Computed values

compound & system & theory & remark & log10 of the zero-point-corrected forward rate per second (at 125 °C) & log10 of the zero-point-corrected forward rate per second (at 400 °C) \\
\hline
V_O near the SiO$_{2}$/Si$_{0.5}$Ge$_{0.5}$(001) interface, Si$_{0.5}$Ge$_{0.5}$ strained to Si & 5.7 Å into the amorphous SiO2 from interface 1, total charge +1, reaction: Si-H-Si → Si-Si + H on a nearby anion & r²SCAN + transition-state theory with a kT/h prefactor & one path at one site in one model; not checked against measurements & -17.6 & -4.9 \\
Si(001)/SiO$_{2}$ interface, model 3 & Si dangling bond (backed by three Si, a model of the Pb1 centre) near the interface, 1.0 Å into the Si from interface 1, total charge 0, reaction: Si-H → H in one of that atom's back bonds & RPBE + transition-state theory with a kT/h prefactor & one path at one site in one model; the same calculation in HSE06 missed its lab check & -9.6 & -0.2 \\